Computed values

At the r²SCAN with half a core hole level, an O atom (neighbours Ga at 1.87 Å (which has 4 O), Ga at 1.90 Å (4 O), In at 2.13 Å (5 O); 2.42 Å from the defect) at an O vacancy (charge +2; the missing O was bonded to 3 In and 1 Ga; nearest metals In at 2.2 Å, Ga at 2.4 Å, In at 2.4 Å, In at 2.6 Å and Ga at 3.4 Å) in amorphous InGaZnO4 (1 eV broadening, energy scale calibrated to ZnO's measured peak) (remark: not checked against measurements; a learned potential made the glass) shows an O K-edge σ_abs at peak 1 of 2 of 1.58 Mb and an O K-edge XAS peak cross-section (peak 2 of 2) of 0.84 Mb.

According to r²SCAN with half a core hole, an O atom (neighbours In at 2.11 Å (which has 5 O), In at 2.23 Å (4 O), In at 2.25 Å (5 O), In at 2.34 Å (5 O); 2.09 Å from the defect) at an O vacancy (charge +2; the missing O was bonded to 4 In; nearest metals In at 2.1 Å, In at 2.3 Å, In at 2.7 Å, In at 2.9 Å and In at 3.2 Å) in amorphous indium gallium zinc oxide with an atomic ratio of In:Ga:Zn = 10:1:1 (1 eV smearing, energy calibration from the experimental ZnO peak position) (remark: not checked against measurements; a learned potential made the glass) has an O K-edge σ_abs at peak 1 of 3 of 1.35 Mb, an O K-edge XAS peak cross-section (peak 2 of 3) of 0.72 Mb and a maximum cross-section of the 3rd of 3 peaks in the O K-edge absorption spectrum of 0.85 Mb.

According to LAK with a full core hole on r²SCAN geometries, an O atom (neighbours Ga at 1.88 Å (which has 4 O), Ga at 1.94 Å (4 O), In at 2.16 Å (5 O), Zn at 2.29 Å (4 O); 2.33 Å from the defect) at an O vacancy (charge +2; the missing O was bonded to 2 Ga and 1 Zn; nearest metals Zn at 2.2 Å, Ga at 2.3 Å, Ga at 2.3 Å, Ga at 3.0 Å and Ga at 3.2 Å) in amorphous indium gallium zinc oxide with an atomic ratio of In:Ga:Zn = 1:2:1 (1 eV smearing, energy calibration from the experimental ZnO peak position) (remark: not checked against measurements; a learned potential made the glass) has an O K-edge σ_abs at peak 1 of 2 of 1.39 Mb and an O K-edge XAS peak cross-section (peak 2 of 2) of 0.99 Mb.

According to r²SCAN with a full core hole, an O atom (of a hydroxyl; neighbours In at 2.24 Å (which has 5 O), In at 2.33 Å (6 O), In at 2.37 Å (6 O), Zn at 2.49 Å (5 O); H at 0.972 Å; 0.97 Å from the defect) at interstitial H (charge +1; as a hydroxyl; nearest metals Zn at 2.5 Å, In at 2.7 Å, Zn at 2.7 Å, In at 2.8 Å and Zn at 2.8 Å) in amorphous indium gallium zinc oxide with an atomic ratio of In:Ga:Zn = 3:1:1 (1 eV smearing, energy calibration from the experimental ZnO peak position) (remark: not checked against measurements; a learned potential made the glass) has an O K-edge σ_abs at peak 1 of 2 of 1.34 Mb and an O K-edge XAS peak cross-section (peak 2 of 2) of 0.95 Mb.

According to r²SCAN with half a core hole, an O atom (neighbours Ga at 1.82 Å (which has 4 O), Ga at 1.91 Å (5 O), Ga at 1.93 Å (5 O); 2.64 Å from the defect) at an O vacancy (charge +2; the missing O was bonded to 3 Ga; nearest metals Ga at 2.6 Å, Ga at 2.8 Å, Ga at 2.8 Å, Ga at 3.0 Å and Ga at 3.2 Å) in Ga₂O₃ in the amorphous state (1 eV smearing, energy calibration from the experimental ZnO peak position) (remark: not checked against measurements; a learned potential made the glass) has an O K-edge σ_abs at peak 1 of 3 of 1.69 Mb, an O K-edge XAS peak cross-section (peak 2 of 3) of 0.74 Mb and a maximum cross-section of the 3rd of 3 peaks in the O K-edge absorption spectrum of 0.75 Mb.

At the LAK with a full core hole on r²SCAN geometries level, an O atom (neighbours Zn at 1.93 Å (which has 4 O), Zn at 1.95 Å (4 O), Zn at 2.02 Å (4 O), Zn at 2.07 Å (4 O)) in amorphous indium gallium zinc oxide with an atomic ratio of In:Ga:Zn = 1:1:4 (defect-free, quenched sample 2, rearranged to a lower-energy structure, broadened by 1 eV, energy axis aligned to the experimental ZnO peak) (remark: not checked against measurements; a learned potential made the glass) shows an O K-edge σ_abs at peak 1 of 3 of 1.18 Mb, an O K-edge XAS peak cross-section (peak 2 of 3) of 0.97 Mb and a maximum cross-section of the 3rd of 3 peaks in the O K-edge absorption spectrum of 0.52 Mb.

According to LAK with a full core hole on r²SCAN geometries, an O atom (neighbours In at 2.15 Å (which has 6 O), In at 2.17 Å (5 O), In at 2.22 Å (6 O), Zn at 2.34 Å (5 O)) in amorphous In-Ga-Zn oxide (In:Ga:Zn = 5:1:6) (defect-free, quenched sample 1, 1 eV broadening, energy scale calibrated to ZnO's measured peak) (remark: not checked against measurements; a learned potential made the glass) has an O K-edge σ_abs at peak 1 of 4 of 1.01 Mb, an O K-edge XAS peak cross-section (peak 2 of 4) of 0.62 Mb, a maximum cross-section of the 3rd of 4 peaks in the O K-edge absorption spectrum of 0.62 Mb and an O K-edge XAS intensity at the top of peak 4 of 4 (as a cross section) of 0.35 Mb.

According to r²SCAN with a full core hole, an O atom (neighbours Ga at 1.82 Å (which has 4 O), Zn at 2.03 Å (4 O), In at 2.13 Å (5 O), Zn at 2.37 Å (5 O)) in amorphous indium gallium zinc oxide with an atomic ratio of In:Ga:Zn = 1:3:2 (defect-free, quenched sample 4, rearranged to a lower-energy structure, broadened by 1 eV, energy axis aligned to the experimental ZnO peak) (remark: not checked against measurements; a learned potential made the glass) has an O K-edge σ_abs at peak 1 of 3 of 1.14 Mb, an O K-edge XAS peak cross-section (peak 2 of 3) of 0.92 Mb and a maximum cross-section of the 3rd of 3 peaks in the O K-edge absorption spectrum of 0.68 Mb.

According to r²SCAN with a full core hole, an O atom (neighbours Ga at 1.83 Å (which has 4 O), Zn at 1.96 Å (4 O), In at 2.19 Å (6 O), In at 2.40 Å (6 O)) in amorphous In-Ga-Zn oxide (In:Ga:Zn = 5:1:3) (defect-free, quenched sample 1, 1 eV broadening, energy scale calibrated to ZnO's measured peak) (remark: not checked against measurements; a learned potential made the glass) has an O K-edge σ_abs at peak 1 of 3 of 1.13 Mb, an O K-edge XAS peak cross-section (peak 2 of 3) of 0.88 Mb and a maximum cross-section of the 3rd of 3 peaks in the O K-edge absorption spectrum of 0.67 Mb.

According to LAK with a full core hole on r²SCAN geometries, an O atom (neighbours Ga at 1.92 Å (which has 5 O), Zn at 1.96 Å (4 O), Zn at 1.97 Å (5 O), Zn at 2.09 Å (5 O)) in amorphous indium gallium zinc oxide with an atomic ratio of In:Ga:Zn = 1:3:6 (defect-free, melt-quenched sample 2, broadened by 1 eV, energy scale aligned to the experimental peak of ZnO) (remark: not checked against measurements; a learned potential made the glass) has an O K-edge σ_abs at peak 1 of 3 of 0.99 Mb, an O K-edge XAS peak cross-section (peak 2 of 3) of 0.52 Mb and a maximum cross-section of the 3rd of 3 peaks in the O K-edge absorption spectrum of 0.38 Mb.

At the r²SCAN with a full core hole level, an O atom (neighbours In at 2.11 Å (which has 5 O), In at 2.11 Å (6 O), In at 2.22 Å (6 O)) in non-crystalline In-Ga oxide of metal composition In:Ga = 3:1 (defect-free, melt-quenched sample 4, broadened by 1 eV, energy scale aligned to the experimental peak of ZnO) (remark: not checked against measurements; a learned potential made the glass) shows an O K-edge σ_abs at peak 1 of 2 of 1.16 Mb and an O K-edge XAS peak cross-section (peak 2 of 2) of 0.69 Mb.

According to LAK with a full core hole on r²SCAN geometries, an O atom (neighbours In at 2.05 Å (which has 5 O), In at 2.07 Å (5 O), In at 2.14 Å (4 O); 2.44 Å from the defect) at an O vacancy (charge 0; the missing O was bonded to 4 In; nearest metals In at 1.6 Å, In at 2.0 Å, In at 2.2 Å, In at 2.6 Å and Ga at 3.7 Å) in amorphous indium gallium zinc oxide with an atomic ratio of In:Ga:Zn = 4:1:1 (1 eV smearing, energy calibration from the experimental ZnO peak position) (remark: not checked against measurements; a learned potential made the glass; it may ionize in a larger cell) has an O K-edge σ_abs at peak 1 of 3 of 0.99 Mb, an O K-edge XAS peak cross-section (peak 2 of 3) of 0.73 Mb and a maximum cross-section of the 3rd of 3 peaks in the O K-edge absorption spectrum of 0.55 Mb.